First-principles data

DFT-LDA predicts that B2AsSb (space group P-4m2) has a calculated band gap of 0.76 eV. GFN1-xTB (tight binding) gives ordered CuCl0.5I0.5 (space group R-3m) a calculated band gap of 1.00 eV. HSE06@PBE predicts that HfGeSiO6 (space group P2) has a calculated band gap of 6.14 eV. DFT (PBEsol) gives ZrSi2O6 (space group C222) a calculated band gap of 5.00 eV.